First-principles data

## trigonal GeGa₂Sb₂Te₇ (P3m1, no. 156)
r²SCAN+rVV10 results
density of states within about 0.4 eV of the Fermi energy: 0.296 states/eV per atom